Within PW91, the (110) surface of zincblende Si<sub>0.5</sub>Ge<sub>0.5</sub> (3.9 Å film, hydrogen-capped) (remark: doubtful: it includes the strain energy of another functional's geometry) is found to have an E<sub>surf</sub> with the bulk solid and H<sub>2</sub> molecules as reference states of 0.189 J m-2. The (110) surface of diamond cubic elemental silicon (5.8 Å film, hydrogen-capped) was studied in DFT (LDA), where its E<sub>surf</sub> with the bulk solid and H<sub>2</sub> molecules as reference states equals 0.110 J m-2. Within DFT (PBEsol), the (100) surface of monoclinic ordered Sn<sub>0.25</sub>Si<sub>0.75</sub> (No. 10) (17.1 Å film, hydrogen-capped) is found to have an E<sub>surf</sub> with the bulk solid and H<sub>2</sub> molecules as reference states of 0.255 J m-2. The (10-11) surface of rhombohedral C (carbon) (No. 148) (10.2 Å film, hydrogen-capped) was studied in DFT (PBE) (remark: doubtful: it includes the strain energy of another functional's geometry), where its E<sub>surf</sub> with the bulk solid and H<sub>2</sub> molecules as reference states equals -1.608 J m-2. Within PET-OMAD-S (machine-learned potential), the (100) surface of monoclinic Ge<sub>2</sub>Si (No. 12) (12.0 Å film, hydrogen-capped) is found to have an E<sub>surf</sub> with the bulk solid and H<sub>2</sub> molecules as reference states of 0.233 J m-2. Within PET-OMat-S (machine-learned potential), the (11-20) surface of trigonal Ge<sub>5</sub>Si (No. 156) (6.1 Å film, hydrogen-capped) is found to have an E<sub>surf</sub> with the bulk solid and H<sub>2</sub> molecules as reference states of 0.214 J m-2. Within DFT (LDA), the (11-20) surface of SnSi2Ge3 (P3m1) (4.1 Å film, hydrogen-capped) (remark: doubtful: it includes the strain energy of another functional's geometry) is found to have an E<sub>surf</sub> with the bulk solid and H<sub>2</sub> molecules as reference states of 0.089 J m-2. The (110) surface of Ge (Ia-3) (7.3 Å film, hydrogen-capped) was studied in DFT (PBE) (remark: doubtful: it includes the strain energy of another functional's geometry), where its E<sub>surf</sub> with the bulk solid and H<sub>2</sub> molecules as reference states equals 0.436 J m-2. The (110) surface of zincblende carborundum (7.7 Å film, hydrogen-capped) was studied in PBE+D3(BJ) (remark: doubtful: it includes the strain energy of another functional's geometry), where its E<sub>surf</sub> with the bulk solid and H<sub>2</sub> molecules as reference states equals 0.189 J m-2. Within r²SCAN+D3(BJ)-ATM, the (11-20) surface of trigonal SnGe<sub>4</sub>Si (No. 156) (4.1 Å film, hydrogen-capped) is found to have an E<sub>surf</sub> with the bulk solid and H<sub>2</sub> molecules as reference states of 0.327 J m-2. The (11-20) surface of rhombohedral ordered Sn<sub>0.5</sub>Ge<sub>0.5</sub> (No. 166) (8.8 Å film, hydrogen-capped) was studied in DFT (PBE), where its E<sub>surf</sub> with the bulk solid and H<sub>2</sub> molecules as reference states equals 0.275 J m-2. Within DFT (PBE), the (100) surface of monoclinic ordered Ge<sub>0.4</sub>Si<sub>0.6</sub> (No. 12) (11.4 Å film, hydrogen-capped) is found to have an E<sub>surf</sub> with the bulk solid and H<sub>2</sub> molecules as reference states of 0.300 J m-2. Within MACE-MPA-0 (machine-learned potential), the (001) surface of monoclinic ordered Sn<sub>0.5</sub>Ge<sub>0.25</sub>Si<sub>0.25</sub> (No. 12) (22.5 Å film, hydrogen-capped) is found to have an E<sub>surf</sub> with the bulk solid and H<sub>2</sub> molecules as reference states of 0.672 J m-2. The (0001) surface of lonsdaleite-type elemental tin (15.1 Å film, hydrogen-capped) was studied in DFT (r2SCAN), where its E<sub>surf</sub> with the bulk solid and H<sub>2</sub> molecules as reference states equals 0.400 J m-2. The (11-20) surface of trigonal SnGe<sub>2</sub> (No. 156) (6.3 Å film, hydrogen-capped) was studied in DFT (PBEsol), where its E<sub>surf</sub> with the bulk solid and H<sub>2</sub> molecules as reference states equals 0.354 J m-2. The (100) surface of orthorhombic GeSi<sub>5</sub> (No. 44) (7.8 Å film, hydrogen-capped) was studied in DFT (r2SCAN), where its E<sub>surf</sub> with the bulk solid and H<sub>2</sub> molecules as reference states equals 0.173 J m-2. Within DFT (PBEsol), the (010) surface of SnSi5 (Imm2) (5.9 Å film, hydrogen-capped) is found to have an E<sub>surf</sub> with the bulk solid and H<sub>2</sub> molecules as reference states of 0.182 J m-2. Within MACE-MPA-0 (machine-learned potential), the (10-10) surface of trigonal ordered Ge<sub>0.75</sub>Sn<sub>0.25</sub> (No. 164) (3.6 Å film, hydrogen-capped) is found to have an E<sub>surf</sub> with the bulk solid and H<sub>2</sub> molecules as reference states of 0.235 J m-2. Within RPBE, the (100) surface of orthorhombic Si<sub>3</sub>GeSn<sub>2</sub> (No. 44) (8.3 Å film, hydrogen-capped) (remark: doubtful: it includes the strain energy of another functional's geometry) is found to have an E<sub>surf</sub> with the bulk solid and H<sub>2</sub> molecules as reference states of 0.208 J m-2. The (11-20) surface of rhombohedral ordered Ge<sub>0.25</sub>Si<sub>0.75</sub> (No. 160) (3.9 Å film, hydrogen-capped) was studied in SevenNet-l3i5 (machine-learned potential), where its E<sub>surf</sub> with the bulk solid and H<sub>2</sub> molecules as reference states equals 0.171 J m-2.